rev-vdW-DF2 run on Al(N(CH3)2)(Me-amd) adsorbed on Al-terminated NiAl(100), Me-amd: N,N'-dimethylacetamidinate finished: intramolecular C–C bond length of the adsorbed species = 1.52 Å
DD-PBE0 on HSE06 geometries run on cubic Y2O3, Ti replacing Y, charge state 0, total spin 1/2, Y site with CN = 6 (avg. Y–O 2.28 Å), point group ≈ S6 finished: net spin magnetization summed over all O sites = 0.07 electrons, net spin magnetization summed over all Ti sites = 0.92 electrons, net spin magnetization summed over all Y sites = 0.01 electrons
r2SCAN+rVV10 run on SiO2(101) (α-cristobalite, 4.9 single silanols/nm²), band of the bend of OH bonded to Si (mixed with the Si-O stretch of OH bonded to Si; motion of the slab's own bonds; the 3rd highest in wavenumber of 3 such; 2 modes per cell) at the reacting site before the step Hf-O-H* + TiCl4 → Hf-O-TiCl3* + HCl (earlier: HfCl4 binds at O-H and loses Cl as HCl, then H2O replaces the grafted group's Cl with OH, releasing HCl (three times)), in-plane cell area of 1.6 nm² (remark: such values missed their lab check in r2SCAN+rVV10) finished: intensity-weighted average harmonic wavenumber = 891 1/cm
RPBE//rev-vdW-DF2 run on HCO* dissociation to CO* + H* at the (100) surface of iridium (remark: not checked against measurements) finished: reaction energy for separately adsorbed reactants and products = -1.19 eV
r2SCAN ΔSCF on r2SCAN+rVV10 geometries run on uncovered (111) face of palladium, N atom (in C6H18N3Ti; bonded to 2 C and Ti, and to Pd of the surface; one of 2 alike) of the adsorbed product of the step Ti(NMe2)4 → Ti(NMe2)3* + NMe2*, surface coverage 0.95 nm⁻² (remark: its lab check passed, but had no case like this; the product may have lower forms) finished: N 1s core-level binding energy relative to EF (calibrated against one experimental peak) = 398.08 eV
transition-state theory on PBEsol run on a single Ta adatom at an A step (with a square microfacet) of Hf(0001) (remark: the same calculation in r2SCAN+rVV10 missed its lab check on barriers; functionals disagree on its spin; the prefactor is assumed, and may be tenfold off) finished: Γex per path for step descent at 25 °C = 2.6e+07 s⁻¹, Γex per path for step descent at 100 °C = 2.2e+08 s⁻¹, Γex per path for step descent at 250 °C = 2.6e+09 s⁻¹, Γex per path for step descent at 400 °C = 1e+10 s⁻¹
optB88-vdW//rev-vdW-DF2 run on dissociation of adsorbed CH3OH into adsorbed CH3O and H on the Ru(0001) surface precovered with 1.9 MeCp ligands per nm², in-plane cell area 1.59 nm² (remark: the same calculation in rev-vdW-DF2 missed its lab check on clean surfaces' barriers) finished: reaction barrier measured from the adsorbed reactant = 0.62 eV, reverse reaction barrier with respect to separately adsorbed products = 1.40 eV
HSE06 run on c-BN, Ti replacing B, charge -1, spin 1, about Td symmetry, nucleus: B with 4 N at 1.49 to 1.59 Å, 2.61 Å from the atom with the most spin, mean of 12 alike (remark: in a test radical the isotropic part was over 25% off the all-electron value) finished: principal ¹¹B hyperfine coupling constant of smallest magnitude = 5.76 MHz, intermediate-magnitude principal value of the ¹¹B hyperfine tensor = 6.08 MHz, largest-magnitude principal value of A(¹¹B) = 9.20 MHz, core-polarization correction to the ¹¹B Fermi-contact hyperfine coupling = -0.28 MHz
r²SCAN run on In-Ga-O in the amorphous phase (In:Ga at. ratio 3:1), In atom (with a share of the trapped electrons; neighbours O at 2.09, 2.15 and 2.32 Å; nearest metal In at 2.85 Å; 3.81 Å from the defect) at interstitial H (charge -1; as a hydroxyl; nearest metals In at 2.5 Å, In at 2.5 Å, In at 2.6 Å, In at 2.8 Å and In at 3.2 Å) (remark: such values missed their lab check, which had only other elements; a learned potential made the glass; metals trap two of the electrons, and in HSE06 such forms are almost never as stable as charge +1; includes a lasting rearrangement of the glass) finished: ¹¹⁵In C_Q = 346 MHz, quadrupolar asymmetry parameter ηQ = 0.06
PBEsol run on otherwise clean Si(111)-2×2 with adatoms, band of the bend of GeH bonded to three Si (mixed with the bend of SiH bonded to four Si; 2 modes per cell) at the reacting site before the step H* + H* → H2(g) (at an adatom and the nearest rest atom (Si-H and Ge-H)), in-plane cell area of 1.5 nm² finished: intensity-weighted average harmonic wavenumber = 550 1/cm
HSE06 run on α-Al2O3, Te replacing O, M_tot = 0 μ_B at q = +2, M_tot = 1 μ_B at q = +1 finished: (2+/1+) double donor level above the valence band = 3.54 eV, (2+/1+) double donor level below the conduction band = 4.58 eV
LAK with a full core hole on r2SCAN geometries run on amorphous Ga2O3 (a-Ga2O3), O atom (neighbours Ga at 1.86 Å (which has 4 O), Ga at 1.87 Å (4 O), Ga at 1.92 Å (4 O); 2.07 Å from the defect) at an O vacancy (charge +2; the missing O was bonded to 3 Ga; nearest metals Ga at 2.1 Å, Ga at 2.2 Å, Ga at 3.0 Å, Ga at 3.1 Å and Ga at 3.3 Å), 1 eV line broadening, absolute energy scale set by the measured peak of ZnO (remark: not checked against measurements; a learned potential made the glass) finished: O K-edge σ_abs at peak 1 of 2 = 1.37 Mb, X-ray absorption cross-section σ at the 2nd of 2 O K-edge peaks = 0.98 Mb
DD-PBE0 on HSE06 geometries run on wurtzite AlN (P6_3mc, no. 186), Hf replacing Al next to Si replacing Al, charge +1, spin 1/2, about C1 symmetry, nucleus: Al with 4 N at 1.87 to 1.90 Å, 3.03 Å from the atom with the most spin (remark: sensitive to the k-mesh; the isotropic part lacks core polarization) finished: isotropic ²⁷Al HFCC = 38.5 MHz, ²⁷Al dipolar hyperfine coupling b (A∥ = a_iso + 2b) = -0.34 MHz
r2SCAN+rVV10 run on clean Ge(111)-(2×2) adatom reconstruction, reaction H2Se(g) → SeH* + H* (dissociative adsorption; SeH goes to the Ge adatom and H to the Ge rest atom) at an adatom and the nearest rest atom (bare Ge and bare Ge), A = 1.66 nm² per surface cell finished: product-state bond length of the newly formed Se–Ge bond = 2.39 Å, product-state bond length of the newly formed H–Ge bond = 1.54 Å
r2SCAN+rVV10 run on Mo(110) with O occupying threefold hollows at half-monolayer coverage, (2×1), band of the umbrella of CH3 bonded to N (mixed with the antisymmetric deformation of CH3 bonded to N; 2 modes per cell) at the reacting site after the step SiMe3(NMe2) → SiMe3* + NMe2*, in-plane cell area of 1.1 nm² (remark: such values missed their lab check in r2SCAN+rVV10; the product may have lower forms) finished: ω_harm (lowest mode of the band) = 1393 1/cm, harmonic wave number of the uppermost mode in the band = 1410 1/cm
DD-r2SCAN run on wurtzite ZnO (P6_3mc, no. 186), Rh replacing Zn, ground-state structure at each charge state q (remark: not checked against measurements) finished: minimum eigenvalue of the elastic dipole tensor P(q = +1), electron chemical potential at the VBM (positive for a defect that expands the host) = 2.9 eV, intermediate principal double-force moment of the defect (elastic dipole, positive = expansive), charge +1, Fermi level at the top of the valence band = 10.6 eV, maximum eigenvalue of the elastic dipole tensor Pij for q = +1 and EF = E_VBM (positive = expansive) = 10.6 eV
r2SCAN+rVV10 run on an α-In2Se3-type monolayer of In2SSe2 (Se-In-S-In-Se from the bottom), uniform polarization reversal at fixed lattice, starting with the fourfold metal below and sixfold above, s is the path length over all atoms (remark: not checked against measurements) finished: vacuum-to-vacuum electrostatic potential step (top minus bottom, s = 0.3 Å) = -1.49 V, vacuum-to-vacuum electrostatic potential step (top minus bottom, s = 0.6 Å) = -1.43 V, vacuum-to-vacuum electrostatic potential step (top minus bottom, s = 0.9 Å) = -1.33 V, vacuum-to-vacuum electrostatic potential step (top minus bottom, s = 1.21 Å) = -1.16 V, vacuum-to-vacuum electrostatic potential step (top minus bottom, s = 1.52 Å) = -0.95 V, vacuum-to-vacuum electrostatic potential step (top minus bottom, s = 1.86 Å) = -0.70 V
optB88-vdW on rev-vdW-DF2 geometries run on clean Pt(111) single-crystal surface, ordered monolayer of C6H6O (R-OH → RO* + ½ H2, R = phenyl) (remark: this kind of calculation missed its lab check) finished: grafting density giving the lowest per-molecule energy (of 3.75, 4.28 and 5) = 3.75 molecules/nm²
rev-vdW-DF2 on r2SCAN+rVV10 geometries run on non-crystalline Nb2O5, reaction Nb-O + H2S → Nb-SH + H-O of one molecule with one Nb-O bond, site selected as typical, Nb–O distance 1.86 Å, first shell of 6 O for the attacked Nb and 2 Nb for the leaving O, Nb–O–Nb = 145° (remark: the same calculation in r2SCAN+rVV10 missed its lab check on reaction energies; a learned potential made the glass; other bonds change too; the search is unsure in glasses with a metal; the molecule splits at another bond first) finished: ΔE_rxn (vs. free molecule + empty glass, negative = favourable) = 0.45 eV
harmonic transition-state theory on rev-vdW-DF2 run on elementary reaction cyclo[CH(SiCl2)CHCHCHCH]_ads → cyclo[CH(SiCl)CHCHCHCH]_ads + Cl_ads over Si/Ti-terminated C54-type TiSi2(131) (axis setting a < b < c) (remark: this method missed its lab check on barriers; the saddle has no imaginary mode on a rigid slab; the barrier may be too low, as DFT didn't follow the whole path) finished: log10 of the forward rate constant in s⁻¹ at 200 °C = 11.6, log10 of the forward rate constant in s⁻¹ at 300 °C = 11.8, log10 of the forward rate constant in s⁻¹ at 400 °C = 12.0, 300 °C reverse rate constant per site at unit coverages, log10(k/s⁻¹) = 6.9
PBEsol on HSE06 geometries run on m-ZrO2, Sc replacing Zr next to the H interstitial, charge +1, spin 1/2, about C1 symmetry, nucleus: Zr with 7 O at 2.02 to 2.29 Å, 2.18 Å from the atom with the most spin (remark: a lower, rearranged state exists; the isotropic part lacks core polarization) finished: ⁹¹Zr dipolar hyperfine term T (A∥ = a_iso + 2T) = 0.28 MHz
r2SCAN with HSE06 band edges run on ordered Mg0.5Zn0.5O (Pmc2_1, no. 26), Zr replacing Mg, ordered alloy, under the most favorable growth conditions for the defect, Δμ_Zr = -4.68 eV and Δμ_Mg = -2.66 eV relative to the elemental phases (remark: the host itself is unstable; the chemical potentials are unsure; an unsure finite-size correction; not checked against measurements) finished: defect formation energy at the valence band maximum (q = +2) = -4.47 eV, defect formation enthalpy with the Fermi energy at midgap = -0.60 eV
HSE06 run on N vacancy near the interface of SiO2 on Si3N4 (model 2), a-Si3N4 side, 2.2 Å from interface 2, site with 3 Si nearest neighbors (remark: one site in one model; a metastable level; not converged with the cell's size; this method missed its lab check; includes rebonding) finished: energy of the vertical +2 → +3 charge transition level measured from the valence band edge of amorphous Si3N4 = -0.75 eV, E_relax after vertical transition (+2 → +3) = 3.21 eV, mass-weighted structural difference between the equilibrium geometries in charge states +3 and +2 = 7.7 amu^½ Å
binary-encounter-Bethe (BEB) theory on G0W0 levels//ωB97X-D3(BJ) run on gaseous SnMe(OH), name: hydroxo(methyl)tin (remark: this method missed its lab check) finished: peak total electron-impact ionisation cross-section = 9.78 Å²
r2SCAN+rVV10 run on antiparallel CdCl2-on-HfSe2 bilayer along the AbC AcB → AbC BaC sliding path, anion positions in capital letters, lowest plane first, strained to remove the lattice mismatch (remark: not checked against measurements) finished: sliding barrier out of AbC AcB stacking = 16.85 meV per unit cell, interlayer sliding barrier per area (AbC AcB start) = 1.369 meV/Å^2, sliding barrier out of AbC BaC stacking = 8.99 meV per unit cell, τ_max for interlayer sliding out of AbC AcB stacking = 296 MPa
r2SCAN-D4/SMD//B3LYP-D4 run on Si-H bond cleavage in SiH(SiH3)(OH)-H (Si cluster model) by aqueous HF, 1 M etchant, 3 more waters treated explicitly, associative channel (remark: this method missed its lab check) finished: Gibbs free energy barrier at 25 °C (largest rise from the reactants or any preceding minimum) = 47.6 kJ/mol, log10 of the per-bond transition state theory rate in s⁻¹ at 25 °C in 1 M etchant = 4.5
ωB97X-D3(BJ) run on gaseous Sc(MeCp)2Cl finished: electric dipole moment = 2.97 D
LAK on r2SCAN geometries run on amorphous In-Zn oxide (In:Zn = 1:1), In atom (bonded to 5 O; 3.80 Å from the defect) at an O vacancy (charge +2; the missing O was bonded to 1 In and 3 Zn; nearest metals In at 1.9 Å, Zn at 2.2 Å, Zn at 2.6 Å, Zn at 3.0 Å and Zn at 3.3 Å) (remark: such values missed their lab check, which had only other elements; a learned potential made the glass; includes a lasting rearrangement of the glass; the sign means little, as η is near 1) finished: ¹¹⁵In C_Q = -231 MHz
RPBE//rev-vdW-DF2 run on reaction Al(CH3)3* → Al(CH3)2* + CH3* on Al-terminated Al3Ta(110) precovered with 8.6 CH3O per nm², in-plane cell area 1.4 nm² (remark: the layer has a lower arrangement that the search missed; the saddle has no imaginary mode on a rigid slab; the surface itself rearranges; the layer rearranges into a higher form than its reference, and a lower one may exist; getting through the layer probably has a higher barrier) finished: saddle-point energy with respect to the gaseous reactant = 3.90 eV
RPBE-D3(0) on r2SCAN+rVV10 geometries run on one Br atom on a free-standing trigonal-prismatic (1H) MoS2 monolayer with one upper-plane S atom exchanged for O, deposited from below, where it comes to rest finished: net magnetic moment = 1 μ_B
transition-state theory with Eckart tunneling on PW6B95-D3(BJ)//ωB97X-D3(BJ) run on gas-phase oxidative addition Rh(EtCp) + CH3OH → RhH(CH3O)(EtCp) (remark: the same calculation in ωB97M-V missed its lab check on rates; needs a change of spin, so may be far slower; another path, which needs no crossing of spins, may set the rate; may be far slower at low pressure) finished: log10 of the high-pressure-limit rate constant (cm³ molecule⁻¹ s⁻¹) for the singlet pathway at 100 °C = -16.6, log10 of the high-pressure-limit rate constant (cm³ molecule⁻¹ s⁻¹) for the singlet pathway at 200 °C = -16.5, log10 of the high-pressure-limit rate constant (cm³ molecule⁻¹ s⁻¹) for the singlet pathway at 300 °C = -16.4, log10 of the high-pressure-limit rate constant (cm³ molecule⁻¹ s⁻¹) for the singlet pathway at 400 °C = -16.2
HSE06-D3(BJ)//r2SCAN+rVV10 run on clean (110) face of GaAs, reaction CBr4(g) → CBr3* + Br* (dissociative adsorption; CBr3 goes to the As atom and Br to the Ga atom) at two top atoms that face each other across a trough (bare Ga and bare As), A = 1.35 nm² per surface cell (remark: r2SCAN+rVV10 missed its lab check on barriers; a spin crossing wasn't calculated; its electronic state is in doubt) finished: activation energy from the adsorbed state = 0.61 eV, ETS relative to separated reactants = -0.25 eV, reverse activation barrier Ea(rev) = 1.80 eV, Ea,overall (largest energy increase from any state to a later one) = 0.61 eV